Simulation summary

| Compound | Symmetry | Theory | Remark | Result |
|---|---|---|---|---|
| TaW3B4 | Pm | r2SCAN | - | atomic volume 11 Å³/atom |
| tetragonal TiCd | P4/mmm | r2SCAN | - | B0 97 GPa |
| La2Ti4O11 | C2/m | r2SCAN | - | D_calc 5.10 g/cc; energy relative to competing phases 41 meV per atom; atomization energy per atom 6.90 eV/atom |
| Fe2P2O7 | C2/m | PBEsol+U+V | - | d-projected weight at the valence-band maximum (VBM) within PBEsol+U+V 26 %; mean U_LR 7.45 eV; average metal–ligand intersite Hubbard V from linear response 1.03 eV |
| rhombohedral Mn₃Cl₈ | R3̄m | r2SCAN+rVV10 | - | heat of formation -1.5 eV/atom |
| RhZn2 | Pnma | r2SCAN | - | heat of formation -0.4 eV/atom |
| trigonal TmPd₃In₂ | P3̄m1 | PBE | 4f moments left out | net magnetization 0.0 Bohr magnetons per atom |
| cubic RbHgFeF₆ | F4̄3m | r2SCAN+U | - | atomic volume 17 Å³/atom |
| Ba2MnTeO6 | Fm-3m | DFT (r2SCAN) | - | r2SCAN mean-field band gap underlying one-shot GW 1.02 eV |
| tetragonal Ti₂MnFeCo₄ | P4/mmm | r2SCAN | - | heat of formation -0.3 eV/atom |
| triclinic Rb₂AsTe₃ | P1̄ | r2SCAN+rVV10 | the crystal is unstable | energy release (−ΔE) on reactive uptake of O₂ 5.14 eV per molecule |
| monoclinic Rb₆K₂Pd₃Sb₈ | C2/m | r2SCAN+rVV10 | - | heat of formation -0.5 eV/atom |